Calculated properties

r2SCAN+rVV10 run on zero-bias MIM junction of FE Hf0.5Zr0.5O2(001) (Pca2_1) with Mo(110) on both sides, 8 cation planes thick, ordered alloy, bcc Mo strained to fit the film, abrupt single-domain model, polarization counted from cubic fluorite, with 1/2 O removed and 1/2 F added for each outermost cation at its top interface, polarized away from the top interface, at the interface that the polarization points away from (remark: not checked against measurements) finished: areal density of contacts from the film's Hf to the electrode's Mo = 12.6 per nm², shortest length of contacts from the film's Hf to the electrode's Mo = 3.06 Å, mean length of contacts from the film's Hf to the electrode's Mo = 3.46 Å, areal density of contacts from the film's Zr to the electrode's Mo = 12.6 per nm², shortest length of contacts from the film's Zr to the electrode's Mo = 3.10 Å, mean length of contacts from the film's Zr to the electrode's Mo = 3.43 Å